At the r²SCAN level, an O atom (bonded to 1 Ga and 2 Zn; 3.92 Å from the defect) at an O vacancy (charge +2; the missing O was bonded to 1 In, 1 Ga and 2 Zn; nearest metals Zn at 1.9 Å, Ga at 2.1 Å, Zn at 2.5 Å, In at 3.0 Å and Ga at 3.1 Å) in glassy InGaZnO4 (remark: such values missed their lab check; a learned potential made the glass) shows a nuclear quadrupole coupling constant C_Q of ¹⁷O of 5.49 MHz and an EFG tensor asymmetry of 0.07.